DFT results

gaseous GeBr3 (name: tribromogermyl radical) was studied in ωB97M-V//ωB97X-D3(BJ) (remark: not checked against measurements), where its vertical ionization potential equals 9.11 eV, its adiabatic ionisation potential (AIP) equals 8.13 eV, its EA_v equals 3.01 eV, its adiabatic electron affinity EA_ad equals 3.87 eV and its vertical detachment energy of the anion equals 4.39 eV.
Within r2SCAN, a monolayer of GeS isostructural with SnS (at -2% strain along the armchair axis with the other axis held, uniform polarization reversal at fixed lattice) (remark: not checked against measurements) is found to have an energy barrier for polarization reversal of 603.77 meV per 4-atom cell.